Simulation summary

* KCu4S3 (space group P4/mmm), neutral Cu-site vacancy (V_{Cu}), 32-atom cell: DFT (PBEsol) density of states within about 0.4 eV of the Fermi level 0.552 states/eV per atom
* ScInAlAs3 (space group P3m1), C substituting for As (C_{As}) (next to 3 In and 3 Sc), 16.7% C: DFT-LDA density of states within about 0.4 eV of the Fermi level 0.365 states/eV per atom
* In4NSb3 (space group Amm2), Si substituting for Sb (site 2 of 2), 16.7% Si: rSCAN density of states within about 0.4 eV of the Fermi level 0.306 states/eV per atom
* CoNiCu4 (space group R-3m), neutral Co-on-Ni antisite, 24-atom cell: DFT (PBEsol) density of states within about 0.4 eV of the Fermi level 1.117 states/eV per atom, spin polarisation near the Fermi level -53.86 %, net spin moment of the cell 7.554 μB, largest spin moment on one atom 1.427 μB
* Ti2NbN3 (space group I4/mmm), Sn substituting for Nb, 1 in 5: r2SCAN meta-GGA density of states within about 0.4 eV of the Fermi level 0.435 states/eV per atom
* WNbSe2Te2 (space group P3m1): DFT-LDA density of states within about 0.4 eV of the Fermi level 0.472 states/eV per atom
* NiRu3Al4 (space group Im-3m), Pt substituting for Ni (Pt_{Ni}), 1 in 4: DFT-LDA (remark: doubtful) density of states within about 0.4 eV of the Fermi level 0.518 states/eV per atom
* CuPt-ordered InAs0.5Sb0.5, Hg substituting for In (Hg_{In}) (next to 1 As and 3 Sb), 1 in 14: DFT (PBEsol) density of states within about 0.4 eV of the Fermi level 0.150 states/eV per atom